crystal	symmetry	method	result
Gd3Rh2Cd3	P-62m	r²SCAN	resistivity times mean free path along worst axis 25.6 ×10⁻¹⁶ Ω m²; spin polarisation of current -13 %
WC-type MoC	-	r²SCAN	resistivity times mean free path along worst axis 20.6 ×10⁻¹⁶ Ω m²
Y2ScMgC	P4/mmm	r²SCAN	resistivity times mean free path along worst axis 32.1 ×10⁻¹⁶ Ω m²; spin polarisation of current -16 %
TiZn2Ga intermetallic	#123	r²SCAN	resistivity times mean free path along worst axis 17.2 ×10⁻¹⁶ Ω m²
vanadium iron germanide V12FeGe3	#47	r²SCAN	resistivity times mean free path along worst axis 18.6 ×10⁻¹⁶ Ω m²; spin polarisation of current -16 %
ScAg8Zn2	C2/m	r²SCAN	resistivity times mean free path along worst axis 19.3 ×10⁻¹⁶ Ω m²
TiIn intermetallic	#62	r²SCAN	resistivity times mean free path along worst axis 27.1 ×10⁻¹⁶ Ω m²
barium indium germanide Ba2InGe2	#12	r²SCAN	resistivity times mean free path along worst axis 49.6 ×10⁻¹⁶ Ω m²